Calculated properties

gaseous AlCl2(hfac), name: dichloro(hexafluoroacetylacetonato)aluminium | G0W0@ωB97X-D3(BJ)//ωB97X-D3(BJ) (remark: not checked against measurements) | binding energy of occupied level 26, counted from the highest, with levels of like energy grouped: 24.9 eV | binding energy of occupied level 27, counted from the highest, with levels of like energy grouped: 25.7 eV | binding energy of occupied level 28, counted from the highest, with levels of like energy grouped: 26.9 eV | binding energy of occupied level 29, counted from the highest, with levels of like energy grouped: 34.3 eV | binding energy of occupied level 30, counted from the highest, with levels of like energy grouped: 39.1 eV
α-quartz SiO2 (space group P3221), S on O's site next to interstitial Na, charge 0, spin 1/2, about C1 symmetry, nucleus: S with 2 Si at 2.06 to 2.24 Å and 1 Na at 2.69 Å, part of the defect, 2.24 Å from the atom with the most spin | r2SCAN on HSE06 geometries (remark: the isotropic part lacks core polarization) | ³³S hfcc a_iso: 13.7 MHz | b(³³S) [A∥ = a + 2b]: 2.60 MHz